Mn5Pt in Cmmm, No. 65 | DFT (PBEsol) | lattice constant a 3.616 Å | lattice constant b 10.76 Å | lattice constant c 3.603 Å | density 11.13 g/cm³ | mean distance to the nearest neighbour 2.487 Å | shortest distance from Pt to its first shell of neighbours 2.552 Å
Sr2LiO2I in R-3m, No. 166 | SevenNet-l3i5 (machine-learned potential) | lowest optical phonon at the zone centre (negative if imaginary) 48.28 cm⁻¹
TaW4MoAs6 in P3m1, No. 156, +0.8% uniaxial strain parallel to [0001] | r2SCAN meta-GGA | lattice constant a 3.039 Å | lattice constant c 26.51 Å | density 11.45 g/cm³ | mean distance to the nearest neighbour 2.533 Å | shortest distance from W to its first shell of neighbours 2.521 Å | longest distance from W to its first shell of neighbours 2.561 Å
PdS6Br2 in P-1, No. 2, +1% uniaxial strain parallel to [001] | DFT-LDA | mean electron effective mass 1.07 electron masses
Ca2ZnNSb in P21/m, No. 11, ε_biax = +1% in the (100) plane | HSE06 hybrid DFT | volume 22 Å³ per atom
Ta2CN in P3m1, No. 156 | r2SCAN meta-GGA | formation energy -0.5 eV per atom
GeTa4C4Sn in I-4, No. 82 | PET-OMat-S (machine-learned potential) | volume 16 Å³ per atom
MoReIrGe in F-43m | r2SCAN meta-GGA | bulk modulus 274 GPa
CsBe2I5 in C2, No. 5 | r2SCAN meta-GGA | calculated smallest direct gap 4.579 eV
Hf2Ir2Co2GaAl in P-4m2, No. 115, -2.4% equibiaxial strain in (001), other strain components zero | r2SCAN meta-GGA | density of states within about 0.2 eV of the Fermi level 0.238 states/eV per atom | spin polarisation near the Fermi level 99.70 % | largest spin moment on one atom 1.186 μB
MgRhNiIn in F-43m, No. 216 | PET-OMat-S (machine-learned potential) | lowest optical phonon at the zone centre (negative if imaginary) 137.1 cm⁻¹
W4Se5O3 in Cm, No. 8 | PET-MAD-S 1.6+D3(BJ) (machine-learned potential) | lowest optical phonon at the zone centre (negative if imaginary) 13.26 cm⁻¹
Ti5In in Cmmm, +0.75% uniaxial strain along [010] | r2SCAN meta-GGA | density of states within about 0.2 eV of the Fermi level 1.271 states/eV per atom
Ba2CePuO6 in Fm-3m, No. 225 | PBEsol+SOC | net magnetic moment 0.4 μB per atom
C7H3ClN2O2 in P-1, No. 2, +1.6% uniaxial strain parallel to [010] | r2SCAN+D3(BJ) | energy relative to the unstrained cell 0.024 meV/atom | uniaxial stress, positive in tension 0.042 GPa
Cu2ZnGeTe4 in Ama2, No. 40, -0.75% uniaxial strain parallel to [010] | DFT (PBEsol) | energy relative to the unstrained cell 0.341 meV/atom | uniaxial stress, positive in tension -0.519 GPa
VS3 in Cmcm, No. 63, under 1 GPa | r2SCAN+D3(BJ) | density of states within about 0.2 eV of the Fermi level 0.313 states/eV per atom
CaAg2S2 in I41/amd, No. 141 | r2SCAN meta-GGA | calculated smallest direct gap 2.218 eV
C18H8S4 in P21/c, No. 14 | rVV10 | mean electron effective mass 2.06 electron masses
RbMgAgTe2 in I-4m2 | HSE06 hybrid DFT | volume 33 Å³ per atom
Ni5Co2Sn in I4/mmm, No. 139, under 2.5 GPa | HSE06 hybrid DFT (remark: doubtful) | volume 12 Å³ per atom
Y6CoBiSb in P-6, No. 174, ε_biax = +2% in the (10-10) plane | optB88-vdW (remark: doubtful: the average over energy may be far from the value at the Fermi level itself, and can even change the other way) | density of states within about 0.2 eV of the Fermi level 1.291 states/eV per atom
Nb3TiSi2Sn2 in P-3m1, No. 164, P-3m1 atomic arrangement with 5% mixed pairs | AM05 (remark: doubtful: it includes the strain energy of another functional's geometry) | energy relative to the P3m1 order 3.035 meV/atom
LiRhNiGa in F-43m, No. 216 | DFT (PBEsol) | density of states within about 0.2 eV of the Fermi level 0.352 states/eV per atom | mean Fermi velocity 5.796 10⁵ m/s | shear modulus (Hill average) 70.06 GPa | Young's modulus (Hill average) 182.7 GPa | elastic constant C11 217.7 GPa | elastic constant C12 124.4 GPa
Sc3CoGa3Ge2 in P-62m, No. 189 | r2SCAN meta-GGA | bulk modulus 107 GPa
BaAu2Al2 in P4/nmm, at 2 GPa | DFT-LDA | density of states within about 0.2 eV of the Fermi level 0.608 states/eV per atom
Hf2VS4Te2 in P3m1, No. 156 | r2SCAN+D3(BJ) | volume 23 Å³ per atom
HfSiC2 in Pmm2, No. 25 | r2SCAN+rVV10 | calculated band gap 0.0 eV
AgCdInSe3 in Cc, No. 9 | r2SCAN meta-GGA | energy relative to the Cm order with 71% unlike pairs -0.401 meV/atom
TaTcIrAl in P-43m | HSE06 hybrid DFT | calculated band gap 0.0 eV
Fe2Co3Pt in P-3m1 | WC | net magnetic moment 1.7 μB per atom
MgGeS2 in P4/mmm, No. 123 | PET-MAD-S 1.6 (machine-learned potential) | volume 19 Å³ per atom